Computed values

Calculations on the F–vacancy complex ($\mathrm{F_{O}}$–$\mathrm{V_{Si}}$) in low quartz (silicon dioxide) (charge -2, spin 1/2, about C1 symmetry, nucleus: O with 2 Si at 1.61 to 1.81 Å, part of the defect, 3.88 Å from the atom with the most spin) with HSE06 (remark: HSE06, which gave the structure, may spread the hole too far) yield an oxygen-17 hyperfine interaction tensor eigenvalue closest to zero of 0.19 MHz, a principal component of A(¹⁷O) with the second-largest magnitude of -0.21 MHz, a ¹⁷O A-tensor eigenvalue of largest magnitude of 0.23 MHz and a core spin-polarisation contribution to A$_{iso}$(¹⁷O) of -0.01 MHz.

Calculations on a vacancy of Al in α-Al2O3 in R-3c (charge -2, spin 1/2, about C1 symmetry, nucleus: O with 3 Al at 1.77 to 1.84 Å, 2.7 Å from the atom with the most spin) with HSE06 yield an oxygen-17 hyperfine interaction tensor eigenvalue closest to zero of 0.03 MHz, a principal component of A(¹⁷O) with the second-largest magnitude of 0.08 MHz, a ¹⁷O A-tensor eigenvalue of largest magnitude of -13.7 MHz and a core spin-polarisation contribution to A$_{iso}$(¹⁷O) of 3.48 MHz.

With HSE06, we obtain for an O monovacancy ($\mathrm{V_{O}}$) in zinc(II) oxide (ZnO) (charge +1, spin 1/2, about C3v symmetry, nucleus: O with 4 Zn at 1.92 to 2.01 Å, 3.25 Å from the atom with the most spin, mean of 9 alike) (remark: this charge is never the stable one) an oxygen-17 hyperfine interaction tensor eigenvalue closest to zero of -10.8 MHz, a principal component of A(¹⁷O) with the second-largest magnitude of -10.9 MHz, a ¹⁷O A-tensor eigenvalue of largest magnitude of -21.8 MHz and a core spin-polarisation contribution to A$_{iso}$(¹⁷O) of 2.80 MHz.

With HSE06, we obtain for the F–vacancy complex ($\mathrm{F_{O}}$–$\mathrm{V_{O}}$) in monoclinic hafnium dioxide in P2$_1$/c, no. 14 (charge 0, spin 1/2, on the O site with 4 Hf at a mean 2.20 Å and the O site with 3 Hf at a mean 2.08 Å, about C1 symmetry, nucleus: O with 4 Hf at 2.11 to 2.25 Å, 3.92 Å from the atom with the most spin) an oxygen-17 hyperfine interaction tensor eigenvalue closest to zero of -2.15 MHz, a principal component of A(¹⁷O) with the second-largest magnitude of -2.65 MHz, a ¹⁷O A-tensor eigenvalue of largest magnitude of -12.9 MHz and a core spin-polarisation contribution to A$_{iso}$(¹⁷O) of 2.11 MHz.

Calculations on F on O's site next to a vacancy of In in bixbyite In2O3 in Ia-3 (charge -1, spin 1/2, on the In site with 6 O at a mean 2.19 Å, about C1 symmetry, nucleus: O with 3 In at 2.10 to 2.11 Å, 2.99 Å from the atom with the most spin) with HSE06 (remark: this charge is never the stable one) yield an oxygen-17 hyperfine interaction tensor eigenvalue closest to zero of -0.29 MHz, a principal component of A(¹⁷O) with the second-largest magnitude of -0.76 MHz, a ¹⁷O A-tensor eigenvalue of largest magnitude of -14.9 MHz and a core spin-polarisation contribution to A$_{iso}$(¹⁷O) of 3.74 MHz.

Calculations on the Al–F complex ($\mathrm{Al_{Ga}}$–$\mathrm{F_{i}}$) in indium gallium zinc oxide (InGaZnO$_4$) in P2/m, no. 10 (Ga and Zn ordered in rows, charge 0, spin 1/2, about C1 symmetry, nucleus: O with 1 Ga at 1.83 Å, 1 Al at 2.07 Å and 1 Zn at 2.20 Å, with the most spin) with HSE06 yield an oxygen-17 hyperfine interaction tensor eigenvalue closest to zero of 65.1 MHz, a principal component of A(¹⁷O) with the second-largest magnitude of 65.4 MHz, a ¹⁷O A-tensor eigenvalue of largest magnitude of -268 MHz and a core spin-polarisation contribution to A$_{iso}$(¹⁷O) of 95.4 MHz.